Computed values

a slab model of the monoclinic ZrO₂ (1̄11) surface (P21/c, free-standing, 3 cation layers) (4 O removed per 44 Å² of each surface, with 2 F added in place of each) was studied in r2SCAN+rVV10 (remark: not checked against measurements; the k-mesh can miss a band edge), where its E_vac − E_CBM(bulk) averaged over both faces equals 5.54 eV.
Within HSE06 on r2SCAN+rVV10 geometries, a substrate-free HfO₂ film 2 cation layers thick, cut parallel to the (111) plane of the non-polar Pbcn crystal (indices based on a 4.9 × 5.7 × 5.2 Å unit cell, bare surfaces) (remark: not checked against measurements; the k-mesh can miss a band edge) is found to have an E_vac − E_CBM(bulk) averaged over both faces of 1.71 eV.
a freestanding (111)-oriented Hf₀.₅Zr₀.₅O₂ thin film 2 cation layers thick, cut from the ferroelectric orthorhombic Pca2_1 phase (both faces modified, each with 4 × (2 F replacing one O) per 45 Å² cell, Hf and Zr occupying alternate planes, polar along c) was studied in HSE06 on r2SCAN+rVV10 geometries (remark: not checked against measurements; it may have no barrier to the lower form; only metastable; the k-mesh can miss a band edge), where its electron affinity from the bulk CBM at the positive polar surface equals 4.93 eV and its depth of the bulk conduction band minimum below the vacuum level of the negative polar face equals 5.39 eV.